Computed values

formula, symmetry, case, theory, remark, result
NaAuCdSiS2Se2, "P1, #1", -, HISS, -, calculated smallest direct gap 3.207 eV
Ta5Cr, "C2/m, #12", +2% [001] uniaxial strain, HSE06, -, volume 17 Å³/atom
SrZnCdF6, "P312, #149", ε_biax = -1% in the (0001) plane, HSE06, -, calculated band gap 6.5 eV
Rb2Li2ThO4, "C2/m, #12", ε_biax = +2.25% in the (010) plane, AM05, -, calculated smallest direct gap 3.500 eV
ZrNbRu, I4mm, on the lattice of TaNbRu, r2SCAN+SOC, -, DOS near EF (about ±0.2 eV) 0.410 states/eV per atom; average Fermi velocity 6.262 10⁵ m/s
NbCo5, "Cmmm, #65", -, rev-vdW-DF2+SOC, -, DOS near EF (about ±0.2 eV) 1.147 states/eV per atom; maximum spin magnetic moment on a single atom 1.264 μ_B; magnitude of the largest atomic orbital magnetic moment 0.056 μ_B
FrCs3I4, Cmmm, -, HSE06, -, calculated smallest direct gap 4.754 eV; arithmetic mean of the Voigt and Reuss shear moduli 4.13 GPa; VRH-averaged elastic modulus E 10.68 GPa; νH 0.293; aggregate compressional wave velocity VP 1.910 km/s; transverse acoustic velocity vT in polycrystalline form 1.033 km/s
LiCd2GaTe4, I-42m, at 6 GPa, r2SCAN, without LO-TO splitting, highest Γ-point phonon frequency 410 cm⁻¹